Computed values

La2PdTe3 [#62] was studied in r2SCAN+rVV10, where its mean Bader basin volume (La) equals 22.9 Å³, its mean Bader basin volume (Pd) equals 22.9 Å³ and its mean Bader basin volume (Te) equals 35.7 Å³.

Ce11Ni4In9 [#65] was studied in DFT (r2SCAN), where its energy of formation equals -0.5 eV/atom.